## monoclinic Be3Ge2O7 (space group P21, #4)
DFT-r2SCAN results
B0: 109 GPa

## tetragonal ordered YSe0.2S0.8 (space group I4/m, #87)
DFT-r2SCAN results
B0: 96 GPa

## orthorhombic SiTeSe (space group I212121, #24)
r²SCAN+rVV10 results
B0: 24 GPa

## tetragonal IrSn2O6 (space group P42/mnm, #136)
DFT-r2SCAN results
B0: 229 GPa